{"formula": "dissociation of adsorbed CH3CH2I into adsorbed CH2CH2I and H on I-precovered Rh(111) (5.0 I atoms per nm²)", "case": "in-plane cell area 1.01 nm²", "xc": "harmonic transition-state theory on optB88-vdW//rev-vdW-DF2", "remark": "the same calculation in rev-vdW-DF2 missed its lab check on clean surfaces' barriers", "log10 of the rate constant of the forward reaction in s⁻¹ at 200 °C": 0.7, "log10 of the rate constant of the forward reaction in s⁻¹ at 300 °C": 2.7, "log10 of the rate constant of the forward reaction in s⁻¹ at 400 °C": 4.1, "log10 γ (reaction probability per gas-phase collision with the surface, no blocking by the layer, 300 °C)": -8.9}
{"formula": "surface decomposition of CH3C(CH2)CH3* to CH3C(CH2)CH2* + H* on the Al termination of NiAl(100)", "xc": "harmonic transition-state theory on optB88-vdW//rev-vdW-DF2", "remark": "the same calculation in rev-vdW-DF2 missed its lab check on barriers", "log10 of the rate constant of the forward reaction in s⁻¹ at 200 °C": 2.3, "log10 of the rate constant of the forward reaction in s⁻¹ at 300 °C": 4.0, "log10 of the rate constant of the forward reaction in s⁻¹ at 400 °C": 5.3, "lg(k_rev/s⁻¹) at 300 °C, site-normalised, unit coverages": -0.4, "log10 of the fraction of gas-phase collisions with the surface that lead to reaction at 300 °C": 0.0}
{"formula": "the reaction MoO2(acac)2* → MoO2(acac)* + acac* on Mo(110) precovered with 1.1 acac per nm²", "case": "1.75 nm² cell, acac: acetylacetonate", "xc": "harmonic transition-state theory on rev-vdW-DF2", "remark": "this method missed its lab check on clean surfaces' barriers; the program warned about an electronic state; the barrier may be far too high, as the path may not begin at the reactant's lowest pose; the search may have missed a lower arrangement of the layer; may be too fast, as any rise to the separated fragments isn't counted", "log10 of the rate constant of the forward reaction in s⁻¹ at 200 °C": 7.1, "log10 of the rate constant of the forward reaction in s⁻¹ at 300 °C": 8.1, "log10 of the rate constant of the forward reaction in s⁻¹ at 400 °C": 8.9}
{"formula": "reaction Ir(MeCp)(cod)* → Ir(cyclo[C(CH2)CHCHCHCH])(cod)* + H* on Ir(111) precovered with 3.7 NH per nm²", "case": "1.61 nm² cell, cod: 1,5-cyclooctadiene", "xc": "harmonic transition-state theory on RPBE//rev-vdW-DF2", "remark": "the layer has a lower arrangement that the search missed; the search may have missed a lower arrangement of the layer; may be too fast, as any rise to the separated fragments isn't counted; the reactant is unbound in this method, so this means little", "log10 of the rate constant of the forward reaction in s⁻¹ at 200 °C": -3.6, "log10 of the rate constant of the forward reaction in s⁻¹ at 300 °C": -0.8, "log10 of the rate constant of the forward reaction in s⁻¹ at 400 °C": 1.2}
{"formula": "SiH2CH3(ads) → SiHCH3(ads) + H(ads) on C54-TiSi2(131) (Si/Ti termination, a < b < c)", "xc": "harmonic transition-state theory on rev-vdW-DF2", "remark": "this method missed its lab check on barriers", "log10 of the rate constant of the forward reaction in s⁻¹ at 200 °C": 10.3, "log10 of the rate constant of the forward reaction in s⁻¹ at 300 °C": 10.9, "log10 of the rate constant of the forward reaction in s⁻¹ at 400 °C": 11.3, "lg(k_rev/s⁻¹) at 300 °C, site-normalised, unit coverages": 9.9}
{"formula": "the reaction Ru(EtCp)(dmpd)* → Ru(dmpd)* + (EtCp)* on Ru(0001) precovered with 1.3 dmpd per nm²", "case": "1.59 nm² cell, dmpd: 2,4-dimethylpentadienyl", "xc": "harmonic transition-state theory on RPBE//rev-vdW-DF2", "remark": "the path may rise further; a lower path may have been missed; only an estimate, as no saddle converged; may be too fast, as any rise to the separated fragments isn't counted; the reactant is unbound in this method, so this means little", "log10 of the rate constant of the forward reaction in s⁻¹ at 200 °C": -17.1, "log10 of the rate constant of the forward reaction in s⁻¹ at 300 °C": -11.8, "log10 of the rate constant of the forward reaction in s⁻¹ at 400 °C": -8.1}
{"formula": "CHOH* → COH* + H* on Al/Ru-terminated RuAl(110)", "xc": "harmonic transition-state theory on rev-vdW-DF2", "remark": "this method missed its lab check on barriers; the saddle is mainly another motion than the bond's breaking", "log10 of the rate constant of the forward reaction in s⁻¹ at 200 °C": 10.1, "log10 of the rate constant of the forward reaction in s⁻¹ at 300 °C": 10.7, "log10 of the rate constant of the forward reaction in s⁻¹ at 400 °C": 11.1, "lg(k_rev/s⁻¹) at 300 °C, site-normalised, unit coverages": 3.3}
{"formula": "the reaction cyclo[C(CH3)(SiCl3)CHCHCHCH]* → (MeCp)* + SiCl3* on Sc/Si-terminated ScSi(010) (axes c < a < b)", "xc": "harmonic transition-state theory on optB88-vdW//rev-vdW-DF2", "remark": "the same calculation in rev-vdW-DF2 missed its lab check on barriers; the path may rise further; the barrier may be far too high, as the path may not begin at the reactant's lowest pose; only an estimate, as no saddle converged", "log10 of the rate constant of the forward reaction in s⁻¹ at 200 °C": 10.4, "log10 of the rate constant of the forward reaction in s⁻¹ at 300 °C": 10.9, "log10 of the rate constant of the forward reaction in s⁻¹ at 400 °C": 11.2, "lg(k_rev/s⁻¹) at 300 °C, site-normalised, unit coverages": -16.7, "log10 of the fraction of gas-phase collisions with the surface that lead to reaction at 300 °C": 0.0}